DFT results

With r²SCAN, we obtain for Ta2CoRh in P4/mmm a volume of 15.0 Å³ per atom.